Computed values

At the PBE+D3(BJ) level, a bromine substitutional on selenium (site 2 of 3) in HfSnSSe₃ (No. 156) (x_Br = 16.7%) (remark: doubtful) shows a net spin magnetic moment per cell of 0.465 μ_B and a largest atomic spin magnetic moment of 0.224 μ_B.
At the SevenNet-l3i5 (machine-learned potential) level, Sr₂CuO₄ (No. 139) shows a volume of 13.6 Å³ per atom.
According to DFT-PBE, the (001) surface plane of NbGe₂ (No. 139) (4.2 Å thick film) (remark: doubtful: it includes the strain energy of another functional's geometry) has a surface energy σ of 1.17 J/m^2.
According to HSE06@PBE, Br substituting for S (site 4 of 5) in a sheet of W2MoS5Se (1 in 15) has a theoretical largest energy gap near the Fermi level of 1.178 eV, a theoretical HOMO-LUMO gap of 0.652 eV, a net spin magnetic moment per cell of 1 μ_B and a largest atomic spin magnetic moment of 0.359 μ_B.
At the HSE06@PBE level, a two-dimensional (2D) nanosheet of CdI2-type MgBr₂ (No. 164) (N = 4 layers) shows a VBM depth below vacuum of 8.08 eV.
According to DFT-PBEsol, a neutral aluminum vacancy (site 2 of 3) in ordered Ga₀.₂₅Al₀.₇₅N (No. 31) (32-atom simulation cell) has a mean outward relaxation of the nearest neighbours around the defect of 0.408 Å and a max. displacement of host atoms of 0.807 Å.
According to PBE+U, KRbCrF₆ (No. 216) has a magnetic moment of 0.22 Bohr magnetons per atom.
At the PBE+D3(BJ) level, the neutral fluorine interstitial in ordered W₀.₅Mo₀.₅S₂ (No. 160) (pure-element reservoirs, 24-atom supercell) shows an energy of formation of 0.16 eV.
At the hybrid DFT (HSE06) level, the (11-20) surface of Pb2SnSe3 (P-3m1) (8.5 Å film) shows an electron affinity (EA) of 3.51 eV.
According to LAK, the (112̄0) surface plane of Mg₂CdZnS₄ (No. 166) (5.5 Å thick film) (remark: doubtful: it includes the strain energy of another functional's geometry) has a surface energy σ of 0.91 J/m^2.
According to DFT-PBE, the (010) surface plane of Ta₃CN₂ (No. 38) (9.2 Å thick film) has a workfunction of 4.47 eV.
According to Stillinger-Weber (force field), Cd₃ZnS₂Se₂ (No. 35) has a volume of 24.9 Å³ per atom.
At the DFT-PBE level, the (110) surface plane of 3C-SiC (d_slab = 13.9 Å, hydrogen termination) shows a VBM depth below vacuum of 5.06 eV.
At the rev-vdW-DF2 level, HfPtS2Te2 (Pm) shows an average interlayer distance d of 6.189 Å.
According to rev-vdW-DF2, a two-dimensional (2D) nanosheet of α-TiCl₃ (1 layer thick) has a largest atomic spin magnetic moment of 0.833 μ_B.
At the DFT-PBEsol level, HfSeTe (P3m1) shows a density of states within about 0.2 eV of the Fermi energy of 0.240 states/eV per atom.
According to DFT-PBE, the (100) surface of InBi (P4/nmm) (5.0 Å film) (remark: doubtful) has a density of states within about 0.2 eV of the Fermi energy of 0.243 states/eV per atom.
According to DFT-PBEsol, a magnesium substitutional on indium in InGaAl₂Sb₄ (No. 1) (substituted fraction x = 1/4) has a substitutional energy of 0.09 eV.
According to DFT-PBEsol, a gallium substitutional on indium (site 4 of 6) in In₃As₂Sb (No. 1) (substituted fraction x = 1/12) has a substitutional energy of -0.12 eV.
According to DFT (r2SCAN), the (11-20) surface of millerite (NiS) (R3m) (14.1 Å film) has a density of states within about 0.2 eV of the Fermi energy of 0.364 states/eV per atom.
At the DFT (r2SCAN) level, the (311) surface plane of Ni (No. 225) (9.4 Å thick film) shows a density of states at the Fermi energy of 1.055 states/eV per atom, an electron spin polarization in an energy window around EF of -73.44 % and a largest atomic spin magnetic moment of 0.916 μ_B.
According to DFT-PBEsol, a neutral Zn vacancy (site 3 of 3) in HgZn3S4 (Pm) (under +2% of biaxial strain in the (010) plane ({11-20} on the underlying hexagonal axes), 32-atom cell, from the pure elements) has an energy of formation of 3.77 eV.
At the DFT-PBE level, Cs₂InAlBrCl₅ (No. 107) shows a ΔHf of -1.60 eV per atom.
According to DFT-PBEsol, the (112̄0) surface plane of ordered CdS₀.₅Se₀.₅ (No. 166) (4.0 Å thick film) has an electron affinity (EA) of 4.33 eV.